| Formula | Space group | Case | Theory | Remark | Result |
|---|---|---|---|---|---|
| FeCoNi | Imm2 | fixed FeCoPt cell | WC | - | electronic density of states near the Fermi level (within about 0.2 eV) 1.376 states/eV per atom; ⟨v$_F$⟩ 2.156 10⁵ m/s; spin polarisation near the Fermi level -75.00 %; max. atomic spin moment m$_s$ 2.766 μ_B |
| Ho2O2Te | P-3m1 | - | LAK | doubtful | electronic density of states near the Fermi level (within about 0.2 eV) 0.347 states/eV per atom; spin polarisation near the Fermi level -73.03 % |
| Pt$_6$GeSi$_2$ | P$\bar{6}$ | +3% equibiaxial strain in (0001), other strain components zero | r²SCAN | - | electronic density of states near the Fermi level (within about 0.2 eV) 0.199 states/eV per atom; ΔE vs. the undeformed cell 36.66 meV per atom; mean in-plane stress σ$_∥$ (positive = tensile) 11.66 GPa |
| TiWCP | R3m | - | r²SCAN | - | electronic density of states near the Fermi level (within about 0.2 eV) 0.505 states/eV per atom; ⟨v$_F$⟩ 4.064 10⁵ m/s |
| GeSi$_3$C$_3$Sn | P3m1 | - | GGA-PBE | - | electronic density of states near the Fermi level (within about 0.2 eV) 0.145 states/eV per atom |
| ordered Hf$_{0.5}$Ti$_{0.5}$Ge | Pmma | - | GGA-PBEsol | - | electronic density of states near the Fermi level (within about 0.2 eV) 0.484 states/eV per atom |
| nickel disilicide | Fm$\bar{3}$m | ε$_{biax}$ = -0.75% in the (001) plane | LDA | - | electronic density of states near the Fermi level (within about 0.2 eV) 0.298 states/eV per atom; ⟨v$_F$⟩ 6.889 10⁵ m/s; ΔE vs. the undeformed cell 0.673 meV per atom; mean in-plane stress σ$_∥$ (positive = tensile) -1.121 GPa |
| Ba2InBi | Amm2 | +3.6% shear strain between [100] and [001] | LDA | - | electronic density of states near the Fermi level (within about 0.2 eV) 0.646 states/eV per atom; ⟨v$_F$⟩ 3.079 10⁵ m/s |
| VTi$_3$Si$_2$Ge$_2$ | Pm | ε$_{biax}$ = +1.2% in the (010) plane | vdW-DF-cx | - | electronic density of states near the Fermi level (within about 0.2 eV) 0.532 states/eV per atom; ΔE vs. the undeformed cell 3.171 meV per atom; mean in-plane stress σ$_∥$ (positive = tensile) 2.717 GPa |
| SbVSe$_4$ | P$\bar{6}$m2 | fixed SbVS$_4$ cell | PBE+D3(BJ) | - | electronic density of states near the Fermi level (within about 0.2 eV) 0.605 states/eV per atom; spin polarisation near the Fermi level -23.60 %; max. atomic spin moment m$_s$ 0.610 μ_B |
| TaNbCN | Pm | ε = +3% along [100], all other strain components zero | GGA-PBE | - | electronic density of states near the Fermi level (within about 0.2 eV) 0.587 states/eV per atom; ΔE vs. the undeformed cell 8.838 meV per atom; longitudinal stress in uniaxial tension (+) or compression (−) 6.923 GPa |
| TaTi$_2$NiSi$_4$ | Pm | - | GGA-PBE | doubtful: the average over energy may be far from the value at the Fermi level itself, and can even change the other way | electronic density of states near the Fermi level (within about 0.2 eV) 0.512 states/eV per atom |
| AgCuAl$_2$ | Cm | +0.8% uniaxial strain parallel to [001] | GGA-PBEsol | - | electronic density of states near the Fermi level (within about 0.2 eV) 0.331 states/eV per atom; ⟨v$_F$⟩ 9.770 10⁵ m/s |
| CoOCl | - | 2D sheet | GGA-PBEsol | doubtful | electronic density of states near the Fermi level (within about 0.2 eV) 0.186 states/eV per atom |
| CsCl-type RhIn | Pm-3m | - | SCAN | - | electronic density of states near the Fermi level (within about 0.2 eV) 0.526 states/eV per atom; ⟨v$_F$⟩ 3.939 10⁵ m/s |
| Ti$_4$H$_5$ | P$\bar{4}$2m | ε$_{biax}$ = +1.5% in the (001) plane | SCAN | - | electronic density of states near the Fermi level (within about 0.2 eV) 0.529 states/eV per atom |
| AlNbRu6 | P4/mmm | +3.6% biaxial strain in the (001) plane | vdW-DF2 | - | electronic density of states near the Fermi level (within about 0.2 eV) 1.399 states/eV per atom |
| CoCu$_2$ | Fm$\bar{3}$m | - | GGA-PBE | - | electronic density of states near the Fermi level (within about 0.2 eV) 1.712 states/eV per atom; ⟨v$_F$⟩ 1.623 10⁵ m/s; spin polarisation near the Fermi level -79.85 %; max. atomic spin moment m$_s$ 1.610 μ_B |
| B2 ruthenium aluminide | Pm$\bar{3}$m | +1.2% uniaxial strain parallel to [110] | GGA-PBEsol | - | electronic density of states near the Fermi level (within about 0.2 eV) 0.778 states/eV per atom; ⟨v$_F$⟩ 5.671 10⁵ m/s; ΔE vs. the undeformed cell 1.811 meV per atom; longitudinal stress in uniaxial tension (+) or compression (−) 3.552 GPa |
| Ge$_2$SbGaTe$_5$ | P3m1 | ε$_{biax}$ = -1.2% in the (0001) plane | rev-vdW-DF2 | - | electronic density of states near the Fermi level (within about 0.2 eV) 0.327 states/eV per atom; ΔE vs. the undeformed cell 1.874 meV per atom; mean in-plane stress σ$_∥$ (positive = tensile) -0.866 GPa |
| Fe$_3$NiB$_4$ | Imm2 | ε = -3% along [001], all other strain components zero | GGA-PBEsol | - | electronic density of states near the Fermi level (within about 0.2 eV) 0.551 states/eV per atom; spin polarisation near the Fermi level -53.31 %; max. atomic spin moment m$_s$ 1.291 μ_B; ΔE vs. the undeformed cell 13.33 meV per atom; longitudinal stress in uniaxial tension (+) or compression (−) -18.90 GPa |
| TiMoS$_4$ | P$\bar{6}$m2 | fixed ZrMoS$_4$ cell | PBE+D3(BJ) | doubtful | electronic density of states near the Fermi level (within about 0.2 eV) 0.245 states/eV per atom |
| Cu$_2$Ag$_5$In$_3$ | Pm | ε$_{biax}$ = +1.5% in the (001) plane | GGA-PBE | - | electronic density of states near the Fermi level (within about 0.2 eV) 0.337 states/eV per atom; ΔE vs. the undeformed cell 1.863 meV per atom; mean in-plane stress σ$_∥$ (positive = tensile) 1.069 GPa |
| CaPbP | P-6m2 | - | GGA-PBE | - | electronic density of states near the Fermi level (within about 0.2 eV) 0.398 states/eV per atom; ⟨v$_F$⟩ 6.173 10⁵ m/s |